r2SCAN+rVV10 run on a free-standing (111) film of 5 cation layers cut from monoclinic (P21/c) HfO2, with 4 HF taken up on each face per 49 Å² cell (remark: the same calculation in HSE06 missed its lab check; sensitive to the arrangement of H; the k-mesh can miss a band edge) finished: bulk-referenced ionization potential (average of the two surfaces) = 7.84 eV
LAK on r2SCAN geometries run on amorphous InGaZnO4, In atom (bonded to 6 O; 3.39 Å from the defect) at interstitial H (charge -1; as a hydroxyl; nearest metals Zn at 2.3 Å, Zn at 2.5 Å, Zn at 2.6 Å, In at 2.7 Å and Ga at 3.3 Å) (remark: such values missed their lab check, which had only other elements; a learned potential made the glass; it may ionize in a larger cell; metals trap two of the electrons, and in HSE06 such forms are almost never as stable as charge +1) finished: QCC C_Q for In-115 = -104 MHz
RPBE//rev-vdW-DF2 run on reaction Al(acac)(CH3)2* → Al(CH3)2* + acac* on Mo(110), acac: acetylacetonate finished: activation barrier relative to the adsorbed reactant = 0.22 eV, transition-state level on the energy profile, with the gas-phase reactant as zero = -0.24 eV
DFT-r2SCAN run on carbon at the Σ3 (111)[1-10] symmetric tilt grain boundary in fcc iridium, solute replacing Ir at 3.3 Å from the GB plane, coverage of 1 atom per 0.77 nm² (remark: this method missed its lab check; the solute relaxes over 1 Å off that site) finished: segregation energy with respect to the interstitial solute in bulk Ir (negative if bound) = 0.43 eV
HSE06 on r2SCAN geometries run on a-InGaZnO (In:Ga:Zn = 1:1:4), O atom (neighbours Zn at 1.90 Å (which has 4 O), Zn at 1.95 Å (4 O), Zn at 1.97 Å (4 O), Zn at 2.10 Å (4 O); 3.32 Å from the defect) at an O vacancy holding one H (charge 0; as H on metal; the missing O was bonded to 4 Zn; nearest metals Zn at 1.5 Å, Zn at 2.3 Å, Zn at 2.9 Å, Zn at 3.1 Å and Zn at 3.2 Å) (remark: a learned potential made the glass; it may ionize in a larger cell; this form is never the stable one in HSE06) finished: s-orbital spin population in the atom's PAW sphere = 0.006 electrons, p-orbital spin population in the atom's PAW sphere = 0.029 electrons
HISS run on gallium mononitride, silicon-for-nitrogen substitution, total magnetic moment 2 μB for q = +1 and 1 μB for q = 0 (remark: one charge is never the lowest (negative U); the same atoms are lower as another defect; the carrier changes its orbital on the way; such barriers missed their lab check, and real ones can be far lower) finished: ΔEb for e⁻ capture (Marcus), initial charge state +1 = 1.57 eV, Marcus-theory energy barrier to hole capture, initial charge 0 = 0.35 eV
r2SCAN+rVV10 run on one Ru atom on a free-standing 1H-MoTe2 sheet with an O impurity on one Te site of the upper surface, deposited from above, final relaxed position finished: Bader effective charge of Ru, positive for electron loss = 0.11 e, Hirshfeld atomic spin moment, Ru = 0.00 μB, net spin magnetization = 0 μB, shortest Ru–O interatomic distance = 1.95 angstrom, shortest Ru–Mo interatomic distance = 2.17 angstrom, shortest Ru–Te interatomic distance = 2.59 angstrom
r2SCAN + Boltzmann transport run on bcc Mo(211) under a thin melt-quenched Ru layer, layer with 33 atoms nm⁻², mean of 2 structures, cell cross-section 146 Å² (remark: this method missed its lab check; a learned potential made the layer; so thin a layer can crystallize, which makes the result depend on the cell; the samples are probably one ordered structure) finished: fraction of drift momentum lost in surface scattering, 1 - p (0 if specular) = 0.635, surface-scattering contribution to the resistivity–thickness product per surface, thick-film limit, averaged over current directions = 7.29 μΩ cm nm, thickness-normalised excess resistivity Δρ·d for one surface of a thick film, current in the [1-1-1] direction = 6.44 μΩ cm nm, thickness-normalised excess resistivity Δρ·d for one surface of a thick film, current in the [01-1] direction = 8.14 μΩ cm nm
DFT-HSE06 run on rhombohedral YOF [R-3m], As on F's site, with the pure elements as reservoirs (remark: not checked against measurements) finished: defect formation energy of the -1 charge state for EF at the valence band edge = 14.57 eV, defect formation energy of the -2 charge state for EF at the valence band edge = 18.89 eV
transition-state theory on optB88-vdW//r2SCAN+rVV10 run on non-crystalline SiO2 with 4.1 surface OH groups per square nanometer, reaction O-[C3H9Si]* + MoCl5 → O-MoCl4* + [C3H9Si]Cl at a full inhibitor layer of (dimethylamino)trimethylsilane (bound by SiMe3(NMe2) + H* → SiC3H9* + C2H7N; 2.8 per nm²), less one molecule per cell,, 1.45 nm² supercell, gas pressure 10 Pa (remark: not checked against measurements; an unconfirmed saddle; one patch of a glass that a learned potential made; the slab has a lower form; with estimated vibrations) finished: log10 of the first-order rate constant for reaction of the adsorbed species, in s⁻¹, at 400 °C = -1.1
a collision-limit estimate on ωB97M(2)//PBE0-D3(BJ) run on gas-phase reaction ZnMe(NHtBu) → ZnMe + NHtBu (remark: not checked against measurements) finished: maximum possible log10 k∞ at 200 °C, k∞ in s⁻¹ = -19.1, maximum possible log10 k∞ at 300 °C, k∞ in s⁻¹ = -12.5, maximum possible log10 k∞ at 400 °C, k∞ in s⁻¹ = -7.9
transition-state theory with Eckart tunneling on ωB97M-V//ωB97X-D3(BJ) run on bimolecular gas-phase exchange SiF4 + BH3 → SiHF3 + BH2F (remark: not checked against measurements) finished: base-10 logarithm of the high-pressure-limit probability of reaction per collision at 100 °C = -12.3, base-10 logarithm of the high-pressure-limit probability of reaction per collision at 200 °C = -10.5, base-10 logarithm of the high-pressure-limit probability of reaction per collision at 300 °C = -9.3, base-10 logarithm of the high-pressure-limit probability of reaction per collision at 400 °C = -8.4
harmonic transition-state theory on RPBE//rev-vdW-DF2 run on the reaction cyclo[CH(O)CH2CH2CHCHCH2CH2CH]* + O* → cyclo[C(O)CH2CH2CHCHCH2CH2CH]* + OH* on Cu(111) finished: common logarithm of the rate constant of the forward reaction in s⁻¹ per site, at 200 °C and unit coverages = 3.4, common logarithm of the rate constant of the forward reaction in s⁻¹ per site, at 300 °C and unit coverages = 5.2, common logarithm of the rate constant of the forward reaction in s⁻¹ per site, at 400 °C and unit coverages = 6.4, log10 kb (s⁻¹ per site, unit coverages) at 300 °C = -0.9
r2SCAN+rVV10 run on bare ruthenium(0001), reaction AlMe3 → C3H8Al* + H* (by C-H scission; AlMe3 = trimethylaluminium) at a full inhibitor layer of butanethiol (bound by BuSH → C4H9S* + ½ H2; 5.7 per nm²), 1.57 nm² periodic slab model (remark: other bonds change too; the inhibitors move aside, over an unknown barrier) finished: transition-state C–H distance (reacting atoms) = 1.70 angstrom, transition-state H–Ru distance (reacting atoms) = 2.86 angstrom, transition-state C–Ru distance (reacting atoms) = 2.06 angstrom
r2SCAN-D4//ωB97X-D3(BJ) run on the gas-phase reaction C6H5NH2 + SiCl(OSiH3)3 → HCl + Si(OSiH3)3(NHC6H5), second reactant: a molecular model of a chloride; surface modeled: silica (remark: not checked against measurements) finished: ΔHr(T = 298 K) = 24.1 kJ/mol
scalar-relativistic Hartree-Fock run on an isolated pair of neutral Os and Pb atoms, lowest electronic state found, spin-unrestricted (remark: unlike r2SCAN's) finished: net number of unpaired spins at a separation of 0.5 Å = 0.00